DFT results

[BEEF-vdW] rhombohedral SnCdPb₂S₄ (space group R3̄m, #166): m_h* (harmonic average over directions) = 0.369 m_0
[PBEsol] AlNbO4 (space group I41md): m_h* (harmonic average over directions) = 1.779 m_0, Voigt–Reuss–Hill shear modulus = 109.2 GPa, aggregate Young's modulus Y (VRH) = 281.1 GPa, C11 = 422.6 GPa, C12 = 47.82 GPa
[r2SCAN] tetragonal VTaY₂O₈ (space group I4̄m2, #119) (remark: doubtful): m_h* (harmonic average over directions) = 6.862 m_0
[r2SCAN+D3(BJ)-ATM] cubic InSrBaAsO₆ (space group F4̄3m, #216) (remark: doubtful): m_h* (harmonic average over directions) = 1.131 m_0
[r2SCAN] tetragonal InLuOSe₂ (space group P4/nmm, #129) (remark: doubtful): m_h* (harmonic average over directions) = 0.811 m_0
[PBEsol] cubic TiCa₆O₈ (space group Fm3̄m, #225): m_h* (harmonic average over directions) = 1.200 m_0, Voigt–Reuss–Hill shear modulus = 76.07 GPa, aggregate Young's modulus Y (VRH) = 186.6 GPa, C11 = 218.9 GPa, C12 = 60.92 GPa
[AK13] monoclinic AuKCsP (space group P2₁/m, #11) (remark: doubtful): m_h* (harmonic average over directions) = 2.774 m_0
[optB88-vdW] Li2HOCl (space group P4mm): m_h* (harmonic average over directions) = 1.367 m_0
[LDA] Ba2MgCl6 (space group P-62m): m_h* (harmonic average over directions) = 1.259 m_0
[PBEsol] rhombohedral CoScH₆ (space group R3̄m, #166) (remark: doubtful: the gap is so narrow that the bands may be inverted): m_h* (harmonic average over directions) = 0.159 m_0
[rVV10] rhombohedral SnMgS₃ (space group R3̄, #148): m_h* (harmonic average over directions) = 0.830 m_0, Voigt–Reuss–Hill shear modulus = 27.14 GPa, aggregate Young's modulus Y (VRH) = 71.63 GPa, C11 = 112.8 GPa, C12 = 54.61 GPa
[r2SCAN+D3(BJ)] orthorhombic TiAuAgLi₂S₄ (space group I222, #23): m_h* (harmonic average over directions) = 0.699 m_0, maximum phonon frequency at Γ (simulation cell) = 418.2 cm^-1
[r2SCAN] monoclinic LaSO₃Cl (space group P2₁/m, #11) (remark: doubtful): m_h* (harmonic average over directions) = 7.147 m_0
[PBEsol] orthorhombic GaInAg₂O₄ (space group Pnnm, #58) (remark: doubtful): m_h* (harmonic average over directions) = 1.221 m_0
[HISS+SOC] In2GaAlSb2As2 (space group P1): m_h* (harmonic average over directions) = 0.129 m_0, maximum phonon frequency at Γ (simulation cell) = 350.5 cm^-1
[rVV10] rhombohedral Bi₂PbO₄ (space group R3̄m, #166): m_h* (harmonic average over directions) = 1.342 m_0, Voigt–Reuss–Hill shear modulus = 15.08 GPa, aggregate Young's modulus Y (VRH) = 42.09 GPa, C11 = 116.7 GPa, C12 = 98.41 GPa
[PBEsol] RbLiSe (space group P-6m2) (remark: doubtful): m_h* (harmonic average over directions) = 1.025 m_0
[EV93] cubic AuCs₂Cl (space group Fm3̄m, #225): m_h* (harmonic average over directions) = 2.501 m_0
[PBEsol] monoclinic PbIn₂Br₂I₂ (space group C2/m, #12): m_h* (harmonic average over directions) = 0.492 m_0, Voigt–Reuss–Hill shear modulus = 6.91 GPa, aggregate Young's modulus Y (VRH) = 18.30 GPa, Hill-averaged Poisson ratio = 0.324, longitudinal sound speed in the polycrystalline material = 2.197 km/s
[PBEsol] monoclinic Tl₃TeCl (space group C2/m, #12): m_h* (harmonic average over directions) = 0.701 m_0
[r2SCAN+D3(BJ)-ATM] CuCdAlSe3 (space group Cm) (remark: doubtful): m_h* (harmonic average over directions) = 0.348 m_0
[r2SCAN] rhombohedral CsIBr₆ (space group R3̄m, #166): m_h* (harmonic average over directions) = 1.567 m_0
[LDA] orthorhombic Al₃Ga₂As₃Sb₂ (space group Imm2, #44): m_h* (harmonic average over directions) = 0.125 m_0
[PBEsol] trigonal Al₅InAs₃Sb₃ (space group P3m1, #156): m_h* (harmonic average over directions) = 0.172 m_0, Voigt–Reuss–Hill shear modulus = 31.15 GPa, aggregate Young's modulus Y (VRH) = 79.41 GPa, C11 = 105.2 GPa, C12 = 37.31 GPa
[rVV10] monoclinic Sn₂CdIBr₅ (space group Cm, #8) (remark: doubtful): m_h* (harmonic average over directions) = 1.057 m_0
[MVS] tetragonal VLiNaKTe₄ (space group I4̄, #82): m_h* (harmonic average over directions) = 1.196 m_0
[r2SCAN] Cu3VS2Te2 (space group Cmm2): m_h* (harmonic average over directions) = 0.450 m_0
[PBEsol] monoclinic In₂NaKI₃Br (space group Pm, #6): m_h* (harmonic average over directions) = 0.812 m_0, Voigt–Reuss–Hill shear modulus = 6.11 GPa, aggregate Young's modulus Y (VRH) = 16.16 GPa, maximum phonon frequency at Γ (simulation cell) = 138.3 cm^-1, energy of mixing ΔE_mix (reference states: KNaIn₂I₄ and KNaIn₂Br₄, both in space group P2/m) = 7.464 meV/atom, Hill-averaged Poisson ratio = 0.322
[SOGGA] tetragonal ordered Cd₀.₄Zn₀.₆Te (space group I4̄m2, #119): m_h* (harmonic average over directions) = 0.172 m_0, Voigt–Reuss–Hill shear modulus = 18.86 GPa, aggregate Young's modulus Y (VRH) = 50.03 GPa, C11 = 77.62 GPa, C12 = 25.72 GPa
[PBEsol] orthorhombic Ag₂SiSe₃ (space group Cmc2₁, #36): m_h* (harmonic average over directions) = 0.608 m_0, Voigt–Reuss–Hill shear modulus = 14.73 GPa, aggregate Young's modulus Y (VRH) = 40.49 GPa, maximum phonon frequency at Γ (simulation cell) = 437.8 cm^-1, Hill-averaged Poisson ratio = 0.374, longitudinal sound speed in the polycrystalline material = 3.626 km/s
[r2SCAN] cubic ZnRa₂TeO₆ (space group Fm3̄m, #225) (remark: doubtful): m_h* (harmonic average over directions) = 1.692 m_0
[PBEsol] monoclinic MgSiPAs (space group Cc, #9): m_h* (harmonic average over directions) = 0.282 m_0, Voigt–Reuss–Hill shear modulus = 29.22 GPa, aggregate Young's modulus Y (VRH) = 76.74 GPa, Hill-averaged Poisson ratio = 0.313, longitudinal sound speed in the polycrystalline material = 5.992 km/s, speed of sound (shear waves, polycrystal) = 3.124 km/s